DFT results

Formula, Symmetry, System, Method, Remark, Result, measured
Lu4Hf3O12, P-1, "P substituting for O (site 6 of 6), 1 in 24", PBEsol, -, computed largest gap near EF 1.968 eV; computed ε(lowest unoccupied) − ε(highest occupied) 0.392 eV, -
monoclinic Hf2ZrTiO8, Pm, "neutral Hf vacancy (site 1 of 2), 24-atom cell", vdW-DF2, -, total magnetization of the cell 4 μB; largest on-site spin moment 0.860 μB, -
monoclinic LaPtGeSi, P2_1/m, "(010)-oriented surface, 13.0 Å film", PET-OMat-S (machine-learned potential), -, surface energy 1.06 J/m^2, -
tetragonal InSn2Sb, I-42d, "(110)-oriented surface, 4.6 Å film", r²SCAN, -, surface energy 0.50 J/m^2, -
orthorhombic HfCoSi, Pnma, -, PBEsol, -, atomic volume 14.0 Å^3/atom, -
rhombohedral RhBiS2, R-3m, -, HSE06, -, N(E) within ~0.4 eV of EF 0.128 states/eV per atom; Voigt–Reuss–Hill shear modulus 24.88 GPa; E_VRH 68.69 GPa; elastic constant C11 147.2 GPa; elastic constant C12 72.17 GPa; elastic constant C13 51.73 GPa, -
rhombohedral MgSnP, R-3m, "(0001)-oriented surface, 9.1 Å film", PBEsol, -, ionization potential 3.31 eV, -
monoclinic RbGeBr2I, P2_1/m, "neutral I vacancy, 30-atom cell, from the pure elements", LDA, doubtful: it includes the strain energy of another functional's geometry, defect formation enthalpy ΔHf 2.74 eV, -
rhombohedral KAg3ZrSeS3, R3m, -, LAK, doubtful: the cell and its end members may not have kept one structure, formation energy referenced to the P-43m phases of KAg3ZrSe4 and KAg3ZrS4 -2.465 meV atom⁻¹, -
Nb4Te7S, P3m1, -, r²SCAN+D3(BJ), -, mass per unit volume 7.075 g cm⁻³; average distance from each atom to its closest neighbor 2.671 angstrom; length of lattice vector a 7.367 angstrom; average bond length from Te to its 3 closest atoms 2.821 angstrom; average bond length from S to its 3 closest atoms 2.445 angstrom, -
orthorhombic La2AsSe, Pmmn, "neutral Se vacancy, 32-atom cell", r²SCAN, -, N(E) within ~0.4 eV of EF 0.453 states/eV per atom, -
orthorhombic Hg3ZnS2Se2, Cmm2, "neutral S vacancy, 32-atom cell, from the pure elements", HSE06, doubtful: it includes the strain energy of another functional's geometry, defect formation enthalpy ΔHf 1.86 eV, -
trigonal BaYCu2Ge2, P-3m1, "neutral Ba on the Y site, 24-atom cell", r²SCAN, -, N(E) within ~0.4 eV of EF 0.560 states/eV per atom, -
monoclinic MgSnFeF6, C2, "(100)-oriented surface, 5.3 Å film", r²SCAN, -, surface energy 0.38 J/m^2, -
cubic Rh3Ga, Pm-3m, "(111)-oriented surface, 6.6 Å film", HSE12s, -, N(E) within ~0.2 eV of EF 0.554 states/eV per atom, -
Cs4CdZnPb2, C2/m, "neutral Cd vacancy, 32-atom cell, from the pure elements", HSE06, -, defect formation enthalpy ΔHf 1.16 eV, -
ScRuGa3, Pm-3m, "Zn substituting for Ga (14-fold site), 1 in 18", r²SCAN, -, length of lattice vector a 6.209 angstrom; mean dopant-site bond length (CN = 14) 3.063 angstrom; change in average atomic volume -0.337 %, -
rhombohedral BiAlO3, -, "Ag at the Al position, 1 in 8", r²SCAN, -, substitution energy E_sub 9.68 eV, -
tetragonal Tl6SI4, P4/mnc, "neutral I vacancy, 44-atom cell", BEEF-vdW, -, computed largest gap near EF 1.575 eV; computed ε(lowest unoccupied) − ε(highest occupied) 0.000 eV, undoped Tl6SI4 (P4/mnc): band gap = 2.04 eV
monoclinic WMo2S6, Cm, "nanosheet, 4 layers", r²SCAN+D3(BJ), doubtful, ionization potential 5.50 eV, -
CaGe2O5, Pbam, "K substituting for Ca, 1 in 4", r²SCAN, -, total magnetization of the cell 1 μB; largest on-site spin moment 0.466 μB, -
monoclinic K2HgTe2, C2/m, "(010)-oriented surface, 10.6 Å film", HSE06, -, computed bandgap 2.50 eV, -
Cd2ZnTe3, C2, "(100) surface, 6.7 Å film", PBEsol, -, ionization potential 5.25 eV, -
cubic Cs3KAu4, Im-3m, -, r²SCAN, -, atomic volume 37.3 Å^3/atom, -
tetragonal TiIrO4, I4_1md, "(110)-oriented surface, 6.9 Å film", r²SCAN, -, vacuum work function 6.57 eV, -
cubic YPd3S4, Pm-3n, "P at the S position, 1 in 16", MACE-MPA-0 (machine-learned potential), -, substitution energy E_sub 0.88 eV, -
InGa6As3Sb4, Imm2, "neutral Ga vacancy (site 4 of 6), 28-atom cell, from the pure elements", PBEsol, -, defect formation enthalpy ΔHf 3.05 eV, -
hexagonal ZrNbRuC, P-6m2, "(11-20)-oriented surface, 4.7 Å film", HSE06, -, computed bandgap 0.00 eV, -
trigonal In2Al4N5As, P3m1, "neutral In vacancy (site 1 of 2), 48-atom cell", revM06, doubtful, total magnetization of the cell 0.500 μB; largest on-site spin moment 0.347 μB, -
ScAuIn, P63/mmc, -, PET-OMat-S (machine-learned potential), -, elastic constant C44 18.38 GPa; Poisson's ratio (Voigt–Reuss–Hill average) 0.356; polycrystalline P-wave velocity 3.528 km/s; S-wave velocity of the polycrystalline material 1.668 km/s; Debye temperature from elastic wave velocities 203.6 K, -
orthorhombic Ta3WIr4, Pmmm, "Pt at the Ir position (next to 4 Ir, 6 Ta and 2 W), 1 in 16", BEEF-vdW, -, N(E) within ~0.4 eV of EF 0.635 states/eV per atom, -
cubic Mn3Ir, Pm-3m, "(111)-oriented surface, 6.2 Å film", r²SCAN, doubtful, magnetic moment 3.32 μ_B/atom, -